Simulation summary

crystal  symmetry  theory  result
GdPdZn  P-62m  r2SCAN  PDOS(EF) of gadolinium 5d orbitals per eV per atom of Gd 1.02; PDOS(EF) of gadolinium 4f orbitals per eV per atom of Gd 0.060; PDOS(EF) of palladium 4d orbitals per eV per atom of Pd 0.14; PDOS(EF) of zinc 3d orbitals per eV per atom of Zn 0.007
La5Pd2Pt5  C2/m  r2SCAN  PDOS(EF) of lanthanum 5d orbitals per eV per atom of La 0.72; PDOS(EF) of lanthanum 4f orbitals per eV per atom of La 0.070; PDOS(EF) of palladium 4d orbitals per eV per atom of Pd 0.17; PDOS(EF) of platinum 5d orbitals per eV per atom of Pt 0.17